Calculated properties

r2SCAN+rVV10 with HSE06 band edges gives aluminum-site magnesium in ordered AgGa0.5Al0.5Se2 (I-4) (remark: further charges may be stable) an unpaired electron number in the q = 0 state of 1 and an unpaired electron number in the q = -1 state of 0.00.

r2SCAN with HSE06 band edges gives gallium-site cerium in ordered Ga0.25Al0.75P (P-43m) an unpaired electron number in the q = +1 state of 0.00 and an unpaired electron number in the q = 0 state of 1.

r2SCAN with HSE06 band edges gives Nb on W's site in Sr2CaWO6 (I4/m) (remark: The perfect crystal gains by a distortion that a defect or a carrier set off in another calculation, so it is probably unstable at 0 K, and these numbers are for the undistorted form) an unpaired electron number in the q = +1 state of 0.00, an unpaired electron number in the q = 0 state of 1 and an unpaired electron number in the q = -1 state of 0.00.

r2SCAN+rVV10 with HSE06 band edges predicts that Zr on Cd's site in wurtzite CdSe (P63mc) (remark: further charges may be stable) has an unpaired electron number in the q = +2 state of 0.00 and an unpaired electron number in the q = +1 state of 1.

r2SCAN with HSE06 band edges predicts that bismuth-site europium in Bi2Sr2O2Se3 (C2/m) has an unpaired electron number in the q = 0 state of 6 and an unpaired electron number in the q = -1 state of 7.

r2SCAN with HSE06 band edges predicts that tin-site nitrogen in SnCaSr (Pnma) has an unpaired electron number in the q = +1 state of 0.00 and an unpaired electron number in the q = 0 state of 1.

r2SCAN with HSE06 band edges gives a strontium antisite on the magnesium site in Mg3SrSiN4 (I41/a) (site 16f at 0.03 0.4 0.06) an unpaired electron number in the q = +1 state of 1 and an unpaired electron number in the q = 0 state of 0.00.

r2SCAN with HSE06 band edges gives nickel-site iron in Sc2Ni2O7 (Fd-3m) (remark: further charges may be stable) an unpaired electron number in the q = +1 state of 3 and an unpaired electron number in the q = 0 state of 2.

r2SCAN with HSE06 band edges gives boron in an interstitial position in tungsten(VI) oxide (P21/c) (remark: further charges may be stable) an unpaired electron number in the q = +3 state of 0.00 and an unpaired electron number in the q = +2 state of 1.

r2SCAN with HSE06 band edges predicts that oxygen-site nitrogen in GaSr2BaO4F (I4/mcm) has an unpaired electron number in the q = +3 state of 2, an unpaired electron number in the q = +2 state of 1, an unpaired electron number in the q = +1 state of 0.00, an unpaired electron number in the q = 0 state of 1 and an unpaired electron number in the q = -1 state of 0.00.

r2SCAN with HSE06 band edges predicts that a zinc antisite on the sodium site in sodium zinc phosphate (P21/c) has an unpaired electron number in the q = +1 state of 0.00, an unpaired electron number in the q = 0 state of 1 and an unpaired electron number in the q = -1 state of 0.00.

r2SCAN+rVV10 with HSE06 band edges gives zinc-site indium in AlZn2AgTe4 (I-42m) an unpaired electron number in the q = +1 state of 0.00, an unpaired electron number in the q = 0 state of 1 and an unpaired electron number in the q = -1 state of 0.00.

r2SCAN with HSE06 band edges predicts that an oxygen interstitial in Hf3Sr2O8 (C2/m) has an unpaired electron number in the q = +2 state of 0.00, an unpaired electron number in the q = +1 state of 1, an unpaired electron number in the q = 0 state of 0.00, an unpaired electron number in the q = -1 state of 1 and an unpaired electron number in the q = -2 state of 0.00.

r2SCAN with HSE06 band edges predicts that interstitial Mg in MgTa2O6 (P42/mnm) (remark: further charges may be stable) has an unpaired electron number in the q = +2 state of 0.00 and an unpaired electron number in the q = +1 state of 1.

r2SCAN+rVV10 with HSE06 band edges predicts that a selenium interstitial in ordered Hg0.25Zn0.75Se (Pmn21) has an unpaired electron number in the q = +1 state of 1 and an unpaired electron number in the q = 0 state of 0.00.

r2SCAN with HSE06 band edges predicts that magnesium-site nickel in MgBa3Sb2O9 (P63/mmc) has an unpaired electron number in the q = +2 state of 0.00, an unpaired electron number in the q = 0 state of 2 and an unpaired electron number in the q = -4 state of 2.